Calculated properties

[PBEsol] ZnNi3C (space group Pm-3m, #221), Mg_Zn, 1 in 8: density of states within about 0.4 eV of the Fermi level = 0.631 states/eV per atom
[PBEsol] AlGa3Au4Sr2 (space group P-4m2, #115), Ga_Au^{0} (site 1 of 3), 30-atom cell: density of states within about 0.4 eV of the Fermi level = 0.429 states/eV per atom
[HSE06] Ti7C2N5 (space group R-3m, #166), O_N (site 2 of 3), 6.67% O: density of states within about 0.4 eV of the Fermi level = 0.242 states/eV per atom
[HSE06] Zr5Te4 (space group I4/m, #87), Hf_Zr (7-fold site), 1 in 15: density of states within about 0.4 eV of the Fermi level = 0.526 states/eV per atom
[PBEsol] W4HfO12 (space group I4/mmm, #139), Nb_W, 1 in 16: density of states within about 0.4 eV of the Fermi level = 0.272 states/eV per atom
[vdW-DF-cx+U] Sn2ZnFeO6 (space group R3, #146): density of states within about 0.4 eV of the Fermi level = 0.284 states/eV per atom, spin polarisation near the Fermi level = -94.43 %, largest spin moment on one atom = 3.844 μB
[rev-vdW-DF2] TaMo3Se7Te (space group Cm), neutral Mo vacancy (next to 6 Se), 24-atom cell: density of states within about 0.4 eV of the Fermi level = 0.324 states/eV per atom
[r2SCAN] In5AgY (space group P4/mmm, #123), Al_In (12-fold site), 5% Al: density of states within about 0.4 eV of the Fermi level = 0.387 states/eV per atom